1. β-silicon nitride, silicon-site aluminum, charge 0, spin 1/2, about Cs symmetry, nucleus: N with 2 Si at 1.77 Å and 1 Al at 1.91 Å, with the most spin: r2SCAN on HSE06 geometries ¹⁴N nuclear quadrupole coupling constant 3.18 MHz, net unpaired spin inside the atomic Voronoi polyhedron 0.599 electrons
2. wurtzite aluminum nitride, nitrogen-site silicon, charge +1, spin 1, about Cs symmetry, nucleus: N with 4 Al at 1.86 to 1.89 Å, 3.05 Å from the atom with the most spin: PBEsol on HSE06 geometries (remark: the sign means little, as η is near 1) ¹⁴N nuclear quadrupole coupling constant 0.41 MHz
3. hexagonal gallium nitride, gallium-site magnesium complexed with a vacancy on the gallium sublattice, charge -1, spin 3/2, about C1 symmetry, nucleus: N with 2 Ga at 1.89 Å and 1 Mg at 2.01 Å, with the most spin: r2SCAN on HSE06 geometries ¹⁴N nuclear quadrupole coupling constant 4.58 MHz, net unpaired spin inside the atomic Voronoi polyhedron 0.822 electrons
4. orthorhombic Si₂N₂O (disilicon dinitride oxide) (Cmc2₁), silicon-site iron, charge -1, spin 5/2, about C1 symmetry, nucleus: N with 2 Si at 1.67 to 1.68 Å and 1 Fe at 1.89 Å, 1.89 Å from the atom with the most spin: r2SCAN on HSE06 geometries (remark: the sign means little, as η is near 1) ¹⁴N nuclear quadrupole coupling constant -1.01 MHz